DFT results

Calculations on Al5Mo intermetallic (R-3c) with r2SCAN + defect scattering theory (remark: not checked against measurements; this defect holds the excess only below a site fraction of about 9e-06 at 400 °C; may not be converged with the cell's size) yield a ρ₀ per at.% excess Mo (dilute, Al vacancy at the 18e site) of 69.0 μΩ-cm.